First-principles data

ωB97M-V without VV10//ωB97X-D3(BJ) gives gaseous GeH(OH)2 (name: hydridodihydroxogermanium) (remark: not checked against measurements) an average static electronic dipole polarizability of 6.39 Å^3. ωB97M-V without VV10//ωB97X-D3(BJ) gives gaseous GeEt2Cl2 (name: dichlorodiethylgermane) (remark: not checked against measurements) an average static electronic dipole polarizability of 16.0 Å^3. ωB97M-V without VV10//ωB97X-D3(BJ) predicts that gaseous In(iPr)3 (name: triisopropylindium) (remark: not checked against measurements) has an average static electronic dipole polarizability of 22.7 Å^3. ωB97M-V without VV10//ωB97X-D3(BJ) predicts that gaseous Hf(NMe2)(OH) (name: (dimethylamido)(hydroxo)hafnium) (remark: not checked against measurements) has an average static electronic dipole polarizability of 17.0 Å^3. ωB97M-V without VV10//ωB97X-D3(BJ) gives gaseous Si(OMe)2(OtBu) (name: (tert-butoxo)dimethoxosilicon) (remark: not checked against measurements) an average static electronic dipole polarizability of 17.4 Å^3. ωB97M-V without VV10//ωB97X-D3(BJ) predicts that gaseous NbF5(C2H4) (name: (ethylene)pentafluoroniobium) (remark: not checked against measurements) has an average static electronic dipole polarizability of 9.96 Å^3. ωB97M-V without VV10//ωB97X-D3(BJ) predicts that gaseous ZnH(NEtMe) (name: (ethylmethylamido)hydridozinc) (remark: not checked against measurements) has an average static electronic dipole polarizability of 11.2 Å^3. ωB97M-V without VV10//ωB97X-D3(BJ) gives gaseous CuF(OH) (name: fluoro(hydroxo)copper) (remark: not checked against measurements) an average static electronic dipole polarizability of 5.18 Å^3. ωB97M-V without VV10//ωB97X-D3(BJ) predicts that gaseous V(CF3)Cl3 (name: trichloro(trifluoromethyl)vanadium) (remark: not checked against measurements) has an average static electronic dipole polarizability of 14.8 Å^3. ωB97M-V without VV10//ωB97X-D3(BJ) predicts that gaseous AlMeBr (name: bromo(methyl)aluminium) (remark: not checked against measurements) has an average static electronic dipole polarizability of 10.9 Å^3. ωB97M-V without VV10//ωB97X-D3(BJ) predicts that gaseous GeCl3(OEt) (name: trichloro(ethoxy)germane) (remark: not checked against measurements) has an average static electronic dipole polarizability of 14.8 Å^3. ωB97M-V without VV10//ωB97X-D3(BJ) predicts that gaseous Cu(CO)2 (name: dicarbonylcopper) (remark: not checked against measurements) has an average static electronic dipole polarizability of 15.7 Å^3. ωB97M-V without VV10//ωB97X-D3(BJ) gives gaseous AlMe3(OH2) (name: aquatrimethylaluminium) (remark: not checked against measurements) an average static electronic dipole polarizability of 11.2 Å^3. ωB97M-V without VV10//ωB97X-D3(BJ) gives gaseous WF2 (name: tungsten difluoride) (remark: not checked against measurements; a ground state's spin is unsure) an average static electronic dipole polarizability of 7.38 Å^3. ωB97M-V without VV10//ωB97X-D3(BJ) gives gaseous AlMe(CF3) (name: methyl(trifluoromethyl)aluminium) (remark: not checked against measurements) an average static electronic dipole polarizability of 9.82 Å^3. ωB97M-V without VV10//ωB97X-D3(BJ) predicts that gaseous PtO (name: platinum monoxide) (remark: not checked against measurements) has an average static electronic dipole polarizability of 6.37 Å^3.